We ran r2SCAN+rVV10 on AlCl3 precursor or reactant on a fluorinated α-Al2O3(0001) surface with 15.3 bridging fluorine atoms per nm² (non-dissociative adsorption, θ = 0.73 nm⁻²) and found that its net Bader charge on the adsorbate is 0.04 e and its vacuum level shift on adsorption is 0.33 eV.

We ran DD-r2SCAN on gold at an interstitial site in c-elemental silicon (spin magnetic moments of 0 and 1 μB in charge states +1 and 0, respectively) (remark: one charge is never the lowest (negative U); one vibration describes it poorly; from an extrapolated curve; such barriers missed their lab check, and real ones can be far lower) and found that its classical capture barrier from the configuration-coordinate curves (electron capture at charge +1) is 0.02 eV and its Marcus capture barrier (electron capture at charge +1) is 0.00 eV.

We ran B2GP-PLYP-D3(BJ)//ωB97X-D3(BJ) on the reaction TaCl5(g) → TaCl4(g) + Cl(g) (remark: not checked against measurements) and found that its bond dissociation energy at 0 K is 3.73 eV.

When Ca7Ni4Sn13 in P4/m (crystal structure from r2SCAN) is calculated with LAK, the ballistic conductance per area (across the (001) plane) is 0.372 ×10¹⁵ S/m², the ballistic conductance per area (across the (100) plane) is 0.179 ×10¹⁵ S/m², the ballistic conductance per area (across the (110) plane) is 0.181 ×10¹⁵ S/m², the ballistic conductance per area (across the (101) plane) is 0.355 ×10¹⁵ S/m² and the ballistic conductance per area (across the (111) plane) is 0.340 ×10¹⁵ S/m².